compound, symmetry, case, method, remark, result
ordered Ba₀.₅Ca₀.₅RuO₃, "Pmn2₁, #31", 7.5 GPa, MACE-MPA-0 (machine-learned potential), -, cell volume per atom 12.2 Å^3/atom
BaHfAsPO₈, "Cm, #8", "biaxial ε∥ = +2.4%, (100) plane", DFT (PBEsol), doubtful, average electron effective mass 0.73 m₀
Cd₅SnSTeSe₄, "Cm, #8", lattice fixed to that of Pb₅SnSTeSe₄, hybrid DFT (HSE06), -, calculated bandgap energy 1.41 eV
Au₃Ga₃Se₄Te₂, -, ultrathin sheet, DFT (PBEsol), -, calculated bandgap energy 0.00 eV
MnFeSe2F2, Pm, -, rev-vdW-DF2, -, formation energy -1.05 eV atom⁻¹
Ba₂CoOsO₆, "P4/mmm, #123", "P4/mmm ordered phase, 67% dissimilar pairs", DFT (LDA), -, density of states within about 0.4 eV of the Fermi energy 0.655 states/eV per atom; DOS spin polarization near EF -13.88 %; largest single-site spin moment (m_max) 2.312 μ_B
Cs₃AuGe₄, "Pmmn, #59", "biaxial ε∥ = -1.2%, (001) plane", DFT (PBEsol), -, directional harmonic mean hole mass ⟨1/mh*⟩⁻¹ 0.395 m₀; strain energy 1.463 meV per atom; average of the two in-plane principal stresses (tension taken as positive) -0.460 GPa
MoPt₂, "Immm, #71", 4 GPa, DFT (r2SCAN), -, maximum first-shell Mo–neighbour separation r_max 2.783 angstrom; volume strain εV -1.310 %
TiIr₂, "I4₁/amd, #141", -, TASK, -, calculated bandgap energy 0.00 eV
SrMg3PbN4, Cm, -, PET-OMat-S (machine-learned potential), -, lowest optical phonon frequency at Γ (imaginary shown as negative) 42.83 1/cm
Co₃CuAl₆, "P3m1, #156", -, rMS-RPBEl, -, density of states within about 0.2 eV of the Fermi energy 0.634 states/eV per atom
PbZn₅Te₆, "P3m1, #156", -, GLLB-SC, -, "calculated direct gap Eg,dir 1.774 eV"
TiMnIrNi, "P4₂/mmc, #131", lattice fixed to that of TiMnIrRu, hybrid DFT (HSE06), -, calculated bandgap energy 0.00 eV
UPt2Al3, P6/mmm, -, hybrid DFT (HSE06), not the ground state, total magnetic moment per atom 0.43 μB/atom
Cs₂KV₂F₉, "P6₃/mmc, #194", -, PBE+U, -, total magnetic moment per atom 0.29 μB/atom
Cu4Al, P213, +1% biaxial strain in the (001) plane, DFT (r2SCAN), -, cell volume per atom 12.3 Å^3/atom
BaRu₂Ge₂, "Fddd, #70", 4.5 GPa, DFT (r2SCAN), -, a-axis length 6.290 angstrom; b lattice parameter 10.47 angstrom; c lattice constant 12.59 angstrom; crystal density 7.765 g cm⁻³; mean nearest-neighbor separation 2.573 angstrom; min. Ba–1NN distance 3.373 angstrom
VWAs₂, "Pmc2₁, #26", -, DFT (r2SCAN), -, formation energy -0.30 eV atom⁻¹
Sn₂SbTe₂Se, "Pm, #6", -, optB88-vdW, -, calculated bandgap energy 0.00 eV
BeGePSb, Cc, -, hybrid DFT (HSE06), -, bulk modulus B0 74 GPa
Hg2Cd2S2TeSe, P1, -, hybrid DFT (HSE06), doubtful: it includes the strain energy of another functional's geometry, energy relative to the ordered R3m structure -8.926 meV per atom
ordered Ta₁.₅Nb₀.₅O₅, "P1, #1", uniaxial strain ∥ [100]: +3%, DFT (PBEsol), -, strain energy 5.059 meV per atom; σ_uniaxial (tensile > 0) 4.741 GPa
Fe₈Co₄GaGe₃, "P-43m, #215", -, SevenNet-l3i5 (machine-learned potential), -, longitudinal acoustic velocity (polycrystalline average) 4.564 km s⁻¹; vt (polycrystal) 1.823 km s⁻¹; Debye temperature from elastic wave velocities 270.5 K
CoPd₄In₅, "P4/mmm, #123", -, PBEsol+SOC, -, calculated bandgap energy 0.00 eV
wolframite-type gallium orthotantalate, -, "biaxial ε∥ = +3%, (001) plane", HSE06+BSE, -, refractive index at 589 nm including excitonic effects 2.265
zirconium orthogermanate (ZrGeO₄), "P4/nbm, #125", -, hybrid DFT (HSE06), -, average electron effective mass 1.12 m₀
CdHfNbC, "P2/m, #10", -, optB88-vdW, doubtful: it includes the strain energy of another functional's geometry, formation energy -0.51 eV atom⁻¹
Al₂OTe₂, "Imm2, #44", -, PET-MAD-S 1.6+D3(BJ) (machine-learned potential), doubtful: it relaxed to a cell whose proportions differ from the given one's by over 8%, Voigt–Reuss–Hill shear modulus 20.20 GPa; Young's modulus (Voigt–Reuss–Hill average) 46.68 GPa; Hill-averaged Poisson ratio 0.155; longitudinal acoustic velocity (polycrystalline average) 3.497 km s⁻¹; vt (polycrystal) 2.233 km s⁻¹; Debye temperature from elastic wave velocities 244.6 K
PbZn₂Se₂Te, "P3m1, #156", -, DFT (r2SCAN), -, formation energy -0.56 eV atom⁻¹
BeHgZn3Se5, C2, Imm2 order with 20% unlike pairs, PET-OMat-S (machine-learned potential), -, relative energy vs. the Imm2 ordering with 40% heteroatomic pairs -1.581 meV per atom
Mn₂CuC, "R-3m, #166", -, DFT (r2SCAN), -, cell volume per atom 11.0 Å^3/atom
Ca₂FeRh₃, "R-3m, #166", -, DFT (PBEsol), not the ground state, crystal density 7.260 g cm⁻³; mean nearest-neighbor separation 2.675 angstrom; a-axis length 5.419 angstrom; c lattice constant 12.00 angstrom; mean bond length between the Fe site and its 6 nearest neighbours 2.539 angstrom